Simulation summary

compound & symmetry & case & method & result \\
\hline
Ge$_{2}$STe & Cm, No. 8 & under biaxial strain of -1% in the (001) plane & r²SCAN & calculated VBM–CBM gap 0.5 eV \\
MnFeBr4 & - & sheet, on the lattice of MnFeCl4 & GGA-PBE & net magnetization 1.5 Bohr magnetons per atom \\